{"formula": "cubic In2O3", "case": "nitrogen–aluminum complex (N_O–Al_In), charge +2, spin 1/2, on the In site with 6 O at a mean 2.19 Å, about C1 symmetry, nucleus: In with 5 O at 2.10 to 2.17 Å, 3.04 Å from the atom with the most spin", "xc": "DD-PBE0 on HSE06 geometries", "remark": "the isotropic part lacks core polarization", "A_iso(¹¹⁵In) [MHz]": -20.4, "anisotropic ¹¹⁵In hyperfine interaction constant b (A∥ = a + 2b) [MHz]": 4.16}